{"formula": "CaCuGa6", "sg": "P4/mmm", "xc": "MACE-MPA-0 (machine-learned potential)", "remark": "without LO-TO splitting", "highest zone-center phonon frequency [cm⁻¹]": 235}
{"formula": "SrSn5Te6", "sg": "C2/m", "xc": "PET-OMat-S (machine-learned potential)", "shear modulus (Hill average) [GPa]": 18.82, "Young's modulus (Hill average) [GPa]": 48.14, "Poisson's ratio (Hill average)": 0.279, "longitudinal speed of sound in a polycrystal [km/s]": 3.231, "transverse speed of sound in a polycrystal [km/s]": 1.789, "elastic Debye temperature [K]": 183.1}